First-principles data

[r²SCAN on r²SCAN+rVV10 geometries] surface-hydroxylated m-HfO2(-111) (2.3 OH_t and 2.3 OH_br per nm²), N atom (in C8H25N4Sn; bonded to 2 C and Sn, and to Hf of the surface; one of 2 alike) of reacted Sn(NMe2)4 (turned into C8H25N4Sn (with H from the slab, on Hf and O)), surface coverage 0.76 nm⁻² (remark: other products may be lower): Bader charge on N in the ground state = -1.24 e, final-state Bader charge of N, including the core-hole charge = -1.19 e, number of electrons gained by the adsorbate on core-hole formation from Bader analysis, which overestimates the charge transfer = 0.23, initial-state ΔBE(N 1s) range across like atoms (max − min) = 0.27 eV
[transition-state theory on ωB97M-V//r²SCAN+rVV10] Si-H/NH-terminated β-Si3N4(0001) (6.0 and 6.0 nm⁻², respectively), reaction Si-H* + SiMe3(NMe2) → Si-NMe2* + SiHMe3 (SiMe3(NMe2) = (dimethylamino)trimethylsilane), 1.50 nm² surface unit cell, gas-phase pressure of 10 Pa (remark: r2SCAN+rVV10 missed its lab check on sticking probabilities; with estimated vibrations): Arrhenius activation energy referenced to the adsorbed state at 250 °C = 2.20 eV, log10 of the rate constant from the adsorbed state in s⁻¹ at 250 °C = -11.0, base-10 logarithm of the reverse rate coefficient in s⁻¹ at 250 °C = -8.7, log10 of the probability of reaction per gas-surface collision at 250 °C = -23.2
[r²SCAN+rVV10] one adsorbed Mo atom on an Mg(0001) substrate (remark: this method missed its lab check on metal adatoms): E_ad, free-atom reference (negative for exothermic adsorption) = -1.769 eV
[rev-vdW-DF2//r²SCAN+rVV10] otherwise H-covered Ge(001)-2×1, reaction H* + Cl* → HCl(g) (recombinative desorption) at the two atoms of one dimer (Ge-H and Sn-Cl), 2.56 nm² cell (remark: r2SCAN+rVV10 missed its lab check on barriers): ΔE‡ = 1.42 eV, energy barrier of the reverse surface reaction, from adsorbed products = 0.08 eV, overall barrier height, largest energy difference between any state and a later, higher one, counting desorption = 1.53 eV
[scalar-relativistic r²SCAN] isolated system of one neutral fluorine atom and one neutral rhenium atom, spin-polarized (unrestricted), lowest state found: number of excess majority-spin electrons at a distance of 1.1 Å = 0.00, number of excess majority-spin electrons at a distance of 1.2 Å = 0.00, number of excess majority-spin electrons at a distance of 1.3 Å = 0.00, number of excess majority-spin electrons at a distance of 1.4 Å = 2, number of excess majority-spin electrons at a distance of 1.5 Å = 4, number of excess majority-spin electrons at a distance of 1.6 Å = 4
[LAK on r²SCAN geometries] a-In–Ga–Zn–O with cation ratio In:Ga:Zn = 10:1:1, O atom (bonded to 4 In at 2.08 to 2.29 Å), defect-free, melt-quenched sample 4 (remark: such values missed their lab check; a learned potential made the glass): ¹⁷O NMR quadrupolar coupling parameter C_Q = 2.75 MHz
[rev-vdW-DF2//r²SCAN+rVV10] methylated amorphous SiO2 (a model of SiOCH), with 2.8 Si-CH3 and 1.4 OH per nm², reaction O-[C4H12NSi]* + RuCp2 → O-Ru(C5H5)* + [C4H12NSi]C5H5 (RuCp2 = bis(cyclopentadienyl)ruthenium) at a full inhibitor layer of bis(dimethylamino)dimethylsilane (bound by SiMe2(NMe2)2 + H* → SiC4H12N* + C2H7N; 0.7 per nm²), 1.45 nm² cell (remark: not checked against measurements; a higher saddle may lie on the way; one patch of a glass that a learned potential made; the slab may have a lower form): TS energy relative to separated reactants = 2.96 eV, transition-state energy relative to the adsorbed state = 3.53 eV
[HSE06-D3(BJ)//r²SCAN+rVV10 with a ωB97M-V cluster correction] otherwise hydrogen-covered silicon (001)-(2×1) surface with SB steps in the nonrebonded configuration, reaction SiH2Cl* + H* → SiH2* + HCl(g) (elimination from an adsorbed fragment; the group's Cl leaves with the other site's H) at two neighbouring atoms of a step's edge (Si-SiH2Cl and Si-H), slab model with a 4.73 nm² lateral cell (remark: not checked against measurements; a lower path may exist): ΔE‡ = 3.25 eV
[transition-state theory on optB88-vdW//r²SCAN+rVV10] bare Ru(0001), reaction Ru(EtCp)(dmpd) → C14H19Ru* + H* (by C-H scission; Ru(EtCp)(dmpd) = (2,4-dimethylpentadienyl)(ethylcyclopentadienyl)ruthenium) at a full inhibitor layer of trimethoxy(propyl)silane (bound by Si(nPr)(OMe)3 → SiC6H15O3* + ½ H2; 1.9 per nm²), 1.57 nm² cell, gas at 10 Pa (remark: not checked against measurements; a product has no bond to the surface, and might desorb; an unconfirmed saddle; assumes that the H is carried off; with estimated vibrations): log10(r_net / s⁻¹) per site at 150 °C, competing reactions neglected = -12.2, log10(r_net / s⁻¹) per site at 250 °C, competing reactions neglected = -10.1, log10(r_net / s⁻¹) per site at 350 °C, competing reactions neglected = -8.6
[DFT-r2SCAN] Al (Fm-3m), Al-site Se at the energy barrier top for 1/6[11-2] shear on (111): nearest-neighbour distance of Se at the site closest to the fault plane = 2.64 Å, d_NN(Se) far from the fault = 2.846 Å, relaxation volume Ω_rel in the bulk-like region distant from the fault = 5.8 Å³
[RPBE ΔSCF on r²SCAN+rVV10 geometries] clean (100)-oriented TiN surface, N atom (bonded to 2 C and Si) of intact adsorbed SiH3(NiPr2), surface coverage 0.86 nm⁻² (remark: not checked against measurements; the hole is probably overscreened in this small cell): chemical shift of the nitrogen 1s binding energy relative to nitrogen bound to 2 C and Si in SiH3(NiPr2) vapour, after adding the work function that the surface has before adsorption = -1.74 eV
[PBE0-D3(BJ)//ωB97X-D3(BJ)] gas-phase ion-pair formation e⁻ + W(SiMe3)F5 → W(SiMe3)F4⁺ + F⁻ + e⁻ (remark: not checked against measurements; a ground state's spin is unsure): thermochemical reaction threshold ΔE(0 K) = 8.62 eV
[PBEsol + non-self-consistent spin-orbit coupling on rescaled r²SCAN geometries] Ir (Fm-3m), free-standing 1.16 nm thick (100) film, 6 atomic layers, with 6.7 H atoms/nm² adsorbed in an ordered layer on the top face, 300 K, current along [011] (remark: not checked against measurements): conductance per unit width in the ballistic limit (Fermi energy shifted by -0.2 eV) = 19.0 G₀/nm, conductance per unit width in the ballistic limit (Fermi energy shifted by -0.1 eV) = 17.9 G₀/nm, conductance per unit width in the ballistic limit (Fermi energy shifted by +0.1 eV) = 18.5 G₀/nm, conductance per unit width in the ballistic limit (Fermi energy shifted by +0.2 eV) = 17.9 G₀/nm
[detailed balance with unit sticking on RPBE//rev-vdW-DF2] CH3 adsorbed on the Co/Si termination of CoSi2(110) (remark: the same calculation in rev-vdW-DF2 missed its lab check on binding energies): lg(k_des/s⁻¹) at T = 200 °C = -1.6, lg(k_des/s⁻¹) at T = 300 °C = 1.5, lg(k_des/s⁻¹) at T = 400 °C = 3.6
[ωB97M-V//r²SCAN+rVV10] AlN(10-10) with NH2 on every surface Al and H on every surface N, one per atom, reaction N-H* + AlMe3 → N-AlMe2* + CH4 (first ligand exchange), slab model with a 0.93 nm² lateral cell (remark: not checked against measurements; includes a rearrangement after desorption; other bonds change too): E_des of the gaseous product = -0.04 eV
[rev-vdW-DF2 in Quantum ESPRESSO on VASP's geometries] antiparallel bilayer of MoS2 in AbA BaB stacking, sites labeled bottom to top, uppercase for anions and lowercase for cations (remark: not checked against measurements): electrostatic potential jump from the vacuum below to the vacuum above = 0.4 mV
[r²SCAN+rVV10] one Ti atom on free-standing monolayer 1H-WSe2 with one Se vacancy in the upper face, where it lands from above: net atomic charge of Ti from Bader analysis = 1.12 e, Hirshfeld moment on Ti = 0.00 μ_B, net magnetic moment (spin) = 0 μ_B, distance of closest approach between Ti and W atoms = 2.61 Å
[ωB97M-V/SMD//B3LYP-D4] aqueous oxidation of the Si-H bond of Si(SiH3)(CH3)(OH)-H (a cluster model of silicon with carbon) by peracetic acid, microsolvated by 3 additional H2O, c(etchant) = 1 mol/L, oxidation in multiple steps (remark: this method missed its lab check; a lower path may exist): contribution of the gas-phase electronic energy to Δ‡G at T = 25 °C = 57.7 kJ mol⁻¹, continuum solvation contribution to the Gibbs energy of activation at 25 °C = 2.9 kJ mol⁻¹, ZPE part of the Gibbs barrier (25 °C) = 2.8 kJ mol⁻¹, finite-temperature enthalpy correction to the Gibbs free energy barrier (without ZPVE) at 25 °C = -2.8 kJ mol⁻¹, −TΔS‡ at 25 °C = 58.8 kJ mol⁻¹
[r²SCAN+rVV10] OH-containing amorphous SiO2 (OH/Si molar ratio 1/6, cell composition Si36O75H6), reaction Si-OH + NH3 → Si-NH2 + H2O of one molecule with one Si-OH bond, at a representative 1.61 Å Si–O bond, with the attacked Si coordinated by 4 O, and the leaving O by 1 H and 1 Si at 125° to that bond (remark: the glass is a bond-switching model): zero-point energy correction to the pre-reaction complex energy (relative to the free gas and the empty glass) = 0.16 eV, zero-point energy correction to the transition-state energy relative to the free gas and the empty glass = -0.01 eV, ZPE correction to the reaction energy (relative to the free gas and the empty glass, by-product removed to the gas phase) = -0.02 eV
[PBE0-D3(BJ)//ωB97X-D3(BJ)] gas-phase reaction e + Se(OH)2 → OH⁺ + Se(OH) + 2e (remark: not checked against measurements): thermochemical reaction threshold ΔE(0 K) = 15.76 eV
[unimolecular rate theory on ωB97M-V//PBE0-D3(BJ)] gaseous Al(N(CH3)2)2Cp, 10 Pa mixed with 100 Pa of N2 (remark: this method missed its lab check on main-group rates): log10 of the total unimolecular decomposition rate constant in s⁻¹ at 100 °C, one-step channels = -12.1, log10 of the total unimolecular decomposition rate constant in s⁻¹ at 200 °C, one-step channels = -6.8, log10 of the total unimolecular decomposition rate constant in s⁻¹ at 300 °C, one-step channels = -3.3, log10 of the total unimolecular decomposition rate constant in s⁻¹ at 400 °C, one-step channels = -0.8, decomposition temperature at a total one-step unimolecular rate of 0.01 s⁻¹ = 345 °C
[RPBE-D3(0) on r²SCAN+rVV10 geometries] one Kr atom on free-standing graphene with a six-atom hole (one ring) whose 6 rim atoms are replaced by O (remark: r2SCAN+rVV10 missed its lab check on the few such cases measured; partly strain, at r2SCAN+rVV10's lattice constant): saddle-point energy for passage through the sheet, referenced to the gas phase = 1.00 eV, E_a for membrane permeation (from the physisorbed state) = 1.12 eV
[LC-ωPBE-D3(BJ)/SMD//B3LYP-D4] oxidative attack of H2SO5 on the Si–Ge bond of the Si(GeH3)(OH)2–GeH3 cluster model of SiGe in water, concerted oxidation pathway, 3 extra explicit waters, 1 mol L⁻¹ pre-associated etchant (remark: this method missed its lab check; a structure keeps a stray imaginary mode): Gibbs energy of the transition state relative to the separated reactants (Si-O forms, Ge-O forms, Si-Ge breaks, O-O breaks and 2 H transfers, 25 °C) = 110.1 kJ/mol
[rev-vdW-DF2//r²SCAN+rVV10] bare W(110), reaction [C5H7O2]* + HfCl4 → Cl* + [C5H7O2]HfCl3* at a full inhibitor layer of acetylacetone (enol) (bound by Hacac → C5H7O2* + ½ H2; 2.7 per nm²), 1.48 nm² cell (remark: not checked against measurements): reaction energy before product desorption, relative to the separated reactants = 0.08 eV